SnLa2Se (space group R-3m) / DFT-r2SCAN / shear modulus: 27 GPa / Young's modulus: 70 GPa
Os2USiC (space group Cmcm) / DFT-r2SCAN / shear modulus: 91 GPa / Young's modulus: 240 GPa
GeSi (space group P-6m2) / DFT-r2SCAN / magnetic moment: 0.0 μB per atom
Sc8Rb9O16 (space group P-6m2), (0001) slab / r2SCAN+rVV10 / surface energy: 0.5 J/m²
U6RhSr5Ba12O36 (space group P-1) / DFT-HSE06 / magnetic moment: 0.0 μB per atom
Cu3Tb7Te12 (space group P1) / DFT-HSE06 (remark: 4f levels left out) / computed band gap: 0.9 eV
Co2MnAs (space group Fm-3m) / DFT-r2SCAN / magnetic moment: 1.5 μB per atom
Cu16AgLa15O48 (space group Cm) / r2SCAN+U / density: 7.08 g/cm³ / energy above competing phases: 54 meV/atom
MnYKO4 (space group Pbcm) / DFT-r2SCAN (remark: the magnetic order is undecided) / magnetic moment: 0.4 μB per atom
AlSc3Mn2Mg2Li4O12 (space group P2), neutral O monovacancy, O-rich limit / r2SCAN+U / formation energy: 6.8 eV
Sb2Se3 (space group P21/c) / HSE06+D3 / computed band gap: 1.1 eV; vs experimental value: Sb2Se3 (Pnma): band gap 1.15 eV
Ge17Se2 (space group R-3m) / DFT-PBEsol / mean surface energy of the equilibrium shape: 0.41 J/m² / share of the equilibrium shape on its main form of face: 68 % / flatness of the equilibrium shape: 4.06 / elongation of the equilibrium shape: 1 / formation energy of a 5 nm particle: 0.087 eV per atom